Calculated properties

Ho5 Ir2 O12 (C2/m); r2SCAN (remark: 4f moments left out; the magnetic order is undecided); magnetic moment: 0.16 μB per atom
Mn3C2 (R-3c); r2SCAN; magnetic moment: 1.35 μB per atom